Computed values

- triclinic Mg2Ga3Al2 [P-1, triclinic]: DFT (r2SCAN) elastic constant (C11) 76.2 GPa, elastic constant (C12) 51.7 GPa, elastic constant (C13) 49.6 GPa, elastic constant (C22) 76.3 GPa, elastic constant (C23) 57.5 GPa, elastic constant (C33) 72.0 GPa
- Na9O2Br3 [P-3m1]: r2SCAN with spin–orbit coupling r2SCAN gap with the coupling 0.79 eV
- hexagonal MgRh6SiP3 [P-6m2, hexagonal]: DFT (r2SCAN) unscreened plasma energy of free electrons 3.03 eV, sunlight absorbed by an opaque piece 48 %, daylight through a 10 nm film 25 %, mean interband ε2 from 800 to 2500 nm 31
- rhombohedral BaCuZn2 [R-3m, rhombohedral]: DFT (r2SCAN) field gradient Vzz (Ba) -15.9 ×10²¹ V/m², field gradient's asymmetry (Ba) 0.00, quadrupole coupling size (Ba) 90.8 MHz, highest NQR line (Ba) 45.4 MHz, field gradient Vzz (Cu) 3.27 ×10²¹ V/m², field gradient's asymmetry (Cu) 0.00